First-principles data

1. LuYO3 in C2, (21-1) surface, terminated by 3 O, with 3 O and 3 O beneath and, on the other side, terminated by 3 O, with 6 O beneath: DFT (r2SCAN) average surface energy 1.11 J m-2, occupied surface-state energy referenced to the valence band top 0.48 eV, empty surface state depth below E_C 0.50 eV, mean tensile surface stress τ (in-plane average) 1.0 N/m
2. V5CrSi2 in P-4m2, (100) surface, terminated by half a plane of V, with V2Si beneath and, on the other side, terminated by half a plane of V, with VCrSi beneath: DFT (r2SCAN) average surface energy 2.57 J m-2, mean tensile surface stress τ (in-plane average) 2.0 N/m
3. La2C2Cl in C2/c, (100) surface, ending in La over C and, on the other side, ending in Cl over La: DFT (r2SCAN) average surface energy 0.67 J m-2, mean tensile surface stress τ (in-plane average) -0.1 N/m
4. Ca2Mn3CuGe4 in P-4m2, (101) surface, terminated by half a plane of Ca, with MnCu beneath and, on the other side, terminated by half a plane of Ca, with 2 Mn beneath: DFT (r2SCAN) average surface energy 1.25 J m-2, mean tensile surface stress τ (in-plane average) -0.2 N/m
5. CaZn5 in P6/mmm, (10-11) surface, Zn-terminated, with Zn and Zn beneath and, on the other side, CaZn2-terminated, with Zn beneath: DFT (r2SCAN) average surface energy 1.16 J m-2, mean tensile surface stress τ (in-plane average) 1.2 N/m
6. SrZn2Sn2 in P21/m, (001) surface, ending in Sr over Sn and, on the other side, ending in Zn over 2 Sn: DFT (r2SCAN) average surface energy 0.82 J m-2, mean tensile surface stress τ (in-plane average) -0.6 N/m
7. CoV2S4 in C2/m, (100) surface, ending in Co over S and, on the other side, ending in S over S and V: DFT (r2SCAN) average surface energy 0.85 J m-2, mean tensile surface stress τ (in-plane average) 0.2 N/m
8. Sc3AuGa5 in P-62m, (10-10) surface, ending in half a plane of ScAuGa over Ga: DFT (r2SCAN) average surface energy 1.28 J m-2, mean tensile surface stress τ (in-plane average) 2.0 N/m